| compound | system | method | remark | result |
|---|---|---|---|---|
| XeF₂ on hydroxylated wurtzite-phase ZnO(0001) carrying 5.6 μ-OH groups per nm² | coverage 0.92 per nm², reacted: split into Xe (unbound) and 2 × F (on Zn), 2 Xe-F bonds opened | RPBE-D3//r2SCAN+rVV10 | not checked against measurements; the slab has an unscreened polarization field; other products may be lower | energy change on reactive adsorption of the gas-phase molecule (negative if exothermic) -2.66 eV |
| diffusion of the pair of substitutional Cl and a vacancy on Al sites along the coincidence interface of Al3Sc(111) with Ta-terminated WC-type TaN(0001) | 1:4 coincidence cell, rotation angle 0°, TaN strained by -1.6% and -1.6% | DFT-PBEsol | the same calculation in r2SCAN missed its lab check; an idealized interface | energy of the defect at the boundary minus that of the same defect in bulk Al₃Sc 0.09 eV |